DFT results

When the reaction Mo(PhMe)2(g) + 7 HCHO(g) → Mo(s) + 7 C2H2(g) + 7 CO(g) + 8 H2(g) is calculated with ωB97M(2) with measured sublimation enthalpies (remark: the same calculation in ωB97M-V missed its lab check), the heat of reaction at 298 K (ΔH) is 14.88 eV.

We ran ωB97M(2) with measured sublimation enthalpies and rev-vdW-DF2's formation energy of the solid on the reaction Ta(N(CH3)2)5(g) + Si2H6(g) → TaSi2(s) + 5 CH3NCH2(g) + 11/2 H2(g) (remark: the same calculation in ωB97M-V missed its lab check) and found that its heat of reaction at 298 K (ΔH) is 4.73 eV.

We ran ωB97M(2) with measured sublimation enthalpies on the reaction Ru(PhEt)(chd)(g) → Ru(s) + cyclo[C(CHCH2)CHCHCHCHCH](g) + C6H6(g) + 2 H2(g) (PhEt: ethylbenzene, chd: 1,3-cyclohexadiene) (remark: the same calculation in ωB97M-V missed its lab check) and found that its heat of reaction at 298 K (ΔH) is 0.93 eV.

We ran ωB97M(2) with measured sublimation enthalpies and rev-vdW-DF2's formation energy of the solid on the reaction Ru(acac)2(CO)2(g) + SiH3N(CH3)2(g) → RuSi(s) + 4/5 CH2CCCCH2(g) + CH3NCH2(g) + 2 CH3CHO(g) + 4 CO(g) + 17/5 H2(g) (acac: acetylacetonate) (remark: the same calculation in ωB97M-V missed its lab check) and found that its heat of reaction at 298 K (ΔH) is 7.57 eV.

We ran CCSD(T) with measured sublimation enthalpies and rev-vdW-DF2's formation energy of the solid on the reaction RhCp(CO)2(g) + AlI3(g) + 1/2 H2(g) → RhAl(s) + CpH(g) + 2 CO(g) + 3/2 I2(g) and found that its heat of reaction at 298 K (ΔH) is 1.74 eV.

When the reaction Nb(CH3)3Cl2(g) + 37/4 SiH2Cl2(g) → NbSi2(s) + 17/4 SiCl4(g) + 3 SiH3CH3(g) + 3 H2(g) + 7/2 HCl(g) is calculated with CCSD(T) with measured sublimation enthalpies and rev-vdW-DF2's formation energy of the solid, the heat of reaction at 298 K (ΔH) is -2.13 eV.

When the reaction MoCl4(g) + 3/2 Si2H6(g) → MoSi2(s) + SiCl4(g) + 9/2 H2(g) is calculated with ωB97M(2) with measured sublimation enthalpies and rev-vdW-DF2's formation energy of the solid (remark: the same calculation in ωB97M-V missed its lab check), the heat of reaction at 298 K (ΔH) is -5.59 eV.

We ran ωB97M(2) with measured sublimation enthalpies and rev-vdW-DF2's formation energy of the solid on the reaction IrCp(CO)2(g) + 2 Al(CH3)3(g) → IrAl(s) + Al(CH3)2Cp(g) + C2H4(g) + 2 CO(g) + 2 CH4(g) (remark: the same calculation in ωB97M-V missed its lab check) and found that its heat of reaction at 298 K (ΔH) is -0.71 eV.